DFT-PBE gives Pb2SnTiO6 in P4mm a density of 8.125 g/cm³, an average distance from each atom to its closest neighbor of 2.066 Å, an a of 5.669 Å, a unit-cell edge length c of 4.305 Å and a mean bond length between the Pb site and its 12 nearest neighbours of 2.937 Å.
DFT-PBE gives Nd2 Ni1 O4 in I4/mmm a density of 7.483 g/cm³, an average distance from each atom to its closest neighbor of 2.153 Å, an a of 3.885 Å, a unit-cell edge length c of 12.09 Å and a mean bond length between the Ni site and its 4 nearest neighbours of 1.943 Å. In the lab, it shows a = 3.81, c = 12.31 Å (K2MgF4 type).